DFT results

ruthenium cluster containing 5 atoms, supported on copper(111) (most stable of the structures adsorbed flat) was studied in r2SCAN+rVV10, where its minimum Ru–Ru distance within the cluster equals 2.34 Å, its nearest-neighbor distance to a surface Cu atom equals 2.47 Å, its Σq_Bader over the cluster atoms equals -0.06 e, its Hirshfeld-partitioned net spin moment on the supported cluster equals 7.9 μB and its adhesion energy of the cluster to the support, without cluster relaxation energy (positive = attractive) equals 11.02 eV. Within LAK ΔSCF on r2SCAN geometries, an In atom (neighbours O at 2.08, 2.13, 2.14, 2.17, 2.23 and 2.27 Å; nearest metal Ga at 2.98 Å; 3.66 Å from the defect) at an O vacancy (charge +2; the missing O was bonded to 2 In and 1 Ga; nearest metals In at 2.1 Å, In at 2.4 Å, Ga at 2.6 Å, Ga at 3.6 Å and In at 3.7 Å) in In-Ga-O in the amorphous phase (In:Ga at. ratio 1:1) (remark: not checked against measurements; a learned potential made the glass; includes a lasting rearrangement of the glass; without the cell's charged background, about 0.2 eV higher per unit of positive charge) is found to have an indium 3d core-level binding energy minus its mean value in the film without defects of -0.66 eV.